## ZrOF$_2$·2H$_2$O (space group No. 58)
r²SCAN results
high-frequency dielectric constant: 2.71

## Pd3Tl7 (space group P63mc)
r²SCAN results
magnetic moment per atom: 0.00 μ_B/atom